First-principles data

| compound | symmetry | theory | remark | result | measured |
|---|---|---|---|---|---|
| InPSZn | R3m | r2SCAN | - | bulk modulus 69 GPa | - |
| CeAg2In | Fm-3m | r2SCAN | the magnetic order is undecided | max. atomic moment 0.99 μB; magnetization 0.00 T; abs(P(E$_F$)) 0.00 % | ordered moment 0.97 μB (L21 type (Heusler), for Ce, 2.2 K, neutron diffraction) |